DFT results

r²SCAN run on tetragonal Hf₂Rh₂Cu₂InAl in P4̄m2, #115 finished: electric field gradient (EFG) Vzz at aluminum nuclei = 0.21 ×10²¹ V/m², η of the EFG at Al = 0.00, Al quadrupolar coupling constant CQ (absolute value) = 0.735 MHz, highest nuclear quadrupole resonance frequency of aluminum = 0.220 MHz
r²SCAN run on FeRh3 in Cmmm finished: electric field gradient (EFG) Vzz at iron nuclei = 0.30 ×10²¹ V/m², η of the EFG at Fe = 0.41
r²SCAN+rVV10 run on Hg2ReF6 in P-31m finished: electric field gradient (EFG) Vzz at rhenium nuclei = -25.9 ×10²¹ V/m², η of the EFG at Re = 0.03, Re quadrupolar coupling constant CQ (absolute value) = 1216 MHz, highest nuclear quadrupole resonance frequency of rhenium = 365 MHz, electric field gradient (EFG) Vzz at fluorine nuclei = 10.9 ×10²¹ V/m², η of the EFG at F = 0.02
r²SCAN run on triclinic RbNa₅Be₈O₁₁ in P1̄, #2 finished: electric field gradient (EFG) Vzz at rubidium nuclei = 6.93 ×10²¹ V/m², η of the EFG at Rb = 0.49, Rb quadrupolar coupling constant CQ (absolute value) = 22.4 MHz, highest nuclear quadrupole resonance frequency of rubidium = 11.6 MHz